Task: estimate the r2SCAN+rVV10 result for Sr8HO7 (Fm-3m).
Answer: E_form -2.65 eV atom⁻¹

Q: What does r2SCAN+rVV10 give for LiNbO₂ (lithium niobite) (R3m)?
A: The E_form is -2.63 eV atom⁻¹.

Task: estimate the r2SCAN meta-GGA result for Ba₃BiN₄ (Immm).
Answer: E_form -0.66 eV atom⁻¹

Task: estimate the r2SCAN meta-GGA result for CaMgNi4 (F-43m).
Answer: E_form -0.14 eV atom⁻¹

Q: What does r2SCAN meta-GGA give for ZnSn₂Cl₆ (P1)?
A: The E_form is -1.18 eV atom⁻¹.

Q: What does r2SCAN meta-GGA give for NaNiVO₄ (R-3)?
A: The E_form is -2.12 eV atom⁻¹.

Task: estimate the r2SCAN meta-GGA result for Sc₂HfTaOs₄ (P4/mmm).
Answer: E_form -0.63 eV atom⁻¹

Task: estimate the HSE06 hybrid DFT result for Cs₂CaH₄ (I4/mmm).
Answer: E_form -0.38 eV atom⁻¹